First-principles data

formula & symmetry & system & method & remark & E_f [eV per atom] \\
\hline
VSn4 & I-42m & - & PBEsol & - & 0.0 \\
Ga4Al3NAs6 & R3m & - & PET-OMat-S (machine-learned potential) & - & -0.3 \\
NbWS5 & P21/m & - & LDA & doubtful: it includes the strain energy of another functional's geometry & -1.1 \\
In4AuSb5 & R-3m & - & HSE06 & - & 0.0 \\
BaPbAs & P21/m & - & PET-MAD-S 1.6 (machine-learned potential) & - & -0.8 \\
CaYAu2Ga4 & Amm2 & - & PET-MAD-S 1.6 (machine-learned potential) & - & -0.7 \\
Ni2Cu2In5Bi & P3m1 & - & HSE06 & - & -0.1 \\
P2Te2S & R-3m & - & r2SCAN+D3(BJ) & - & 0.1 \\
In4AlSb4As & R3m & - & SG4 & - & 0.0 \\
ordered Sn0.2Ge0.8Se & Immm & - & SevenNet-l3i5 (machine-learned potential) & - & -0.2 \\
PbHg3TeSe3 & Cm & - & vdW-DF-cx & doubtful: it includes the strain energy of another functional's geometry & -0.3 \\
LaCoPtSi2 & P4/nmm & FM state & r²SCAN & - & -0.9 \\
TiMo2Si3C6 & P3m1 & - & OFR2 & doubtful: it includes the strain energy of another functional's geometry & 0.0 \\
Y5Si2O12 & C2/m & - & BEEF-vdW & - & -3.3 \\
KScSe2 & P4/mbm & - & AM05 & doubtful: it includes the strain energy of another functional's geometry & -1.3 \\
Ga4In3N7 & R3m & - & r²SCAN & - & 0.0 \\
Mg4S2SeTe & P3m1 & - & PBEsol & - & -1.2 \\
MnNi3Pt & I4mm & - & PBEsol & not the ground state & 0.0 \\
RbSnTe2 & I4/mcm & - & r²SCAN & - & -0.7 \\
PbZrS3 & Pm-3m & - & LDA & - & -1.0 \\
Nb2AlC MAX phase & P63/mmc & - & SevenNet-l3i5 (machine-learned potential) & - & -0.5 \\
NaSbTe2 & R3m & - & r²SCAN & - & -0.5 \\
Ba2HgP2 & Cmc21 & - & r²SCAN & - & -1.0 \\
In5Br4I & C2/m & - & OFR2 & doubtful: it includes the strain energy of another functional's geometry & -0.7 \\